Calculated properties

KH2PO4 (space group I-42d) by r2SCAN meta-GGA -> electron mass (in the ab plane) 0.51 m_e, electron mass (along c) 0.55 m_e
RbCo2SbCl8 (space group R-3) by r2SCAN+U+rVV10 -> electron mass (in the ab plane) 7.9 m_e
Rb2GaBS4 (space group Fddd) by r2SCAN+rVV10 -> electron mass (along a) 0.48 m_e, electron mass (along b) 0.76 m_e, electron mass (along c) 1.8 m_e
YTiBO5 (space group C2/c) by r2SCAN meta-GGA -> electron mass (at 9° from c) 0.72 m_e, electron mass (at 9° from the normal to the bc plane) 5.0 m_e, electron mass (along b) 5.1 m_e